Simulation summary

Within B3LYP-D4/C-PCM, the third transition state of the Ti-O bond rupture mechanism in the wet etching of TiO2 by aqueous HF2⁻ (cluster model Ti(OH)F2-OTi(OH)3) (3 further explicit waters, etchant at 1 mol/L, a path on which the metal first binds the new group; at this point: 2 H transfers) is found to have an internuclear distance of the scissile Ti–O bond to the leaving group of 1.737 Å and a magnitude of the imaginary vibrational frequency of 754 cm-1.

the homogeneous gas-phase protolytic reaction between Ti(CH3)Cl3 and HCOOH producing Ti(HCOO)(CH3)Cl2 and HCl was studied in ωB97X-D3(BJ), where its length of the newly formed Ti–O bond in the first product equals 2.04 Å, its Mayer bond order of the new Ti-O bond in the first product equals 1.10, its Hirshfeld charge q(Ti) in the first product equals 0.49 e, its distance between the newly bonded H and Cl atoms in the second product equals 1.28 Å and its Mayer's bond order for the new hydrogen-chlorine bond in the second-listed product equals 0.99.

Within B3LYP-D4/C-PCM, the first transition state in the aqueous cleavage of the Ti-O bond of TiF3-OSi(OH)3 (a cluster model of a silicate of Ti) by HCl (3 further explicit waters, etchant at 1 mol/L, its parts already together, a path on which the metal first binds the new group; at this point: Ti-Cl forms) is found to have an internuclear distance of the scissile Ti–O bond to the leaving group of 1.817 Å, a magnitude of the imaginary vibrational frequency of 52 cm-1, a titanium–chlorine separation along the forming bond of 3.520 Å and an attack angle relative to the bond to the leaving group of 73 °.

the transition state of the gas-phase protolysis Ti(CH3CH(CH3)O)4 + HI → Ti(CH3CH(CH3)O)3I + CH3CH(CH3)OH (on the singlet surface) was studied in ωB97X-D3(BJ), where its r(Ti–O) for the bond being broken equals 1.86 Å, its Ti-O Mayer bond order (breaking bond) equals 0.73, its r(H–I) for the bond being broken equals 1.70 Å, its H-I Mayer bond order (breaking bond) equals 0.83, its interatomic distance R(Ti-I) of the incipient bond equals 4.21 Å and its Mayer bond order of the forming Ti-I bond equals 0.05.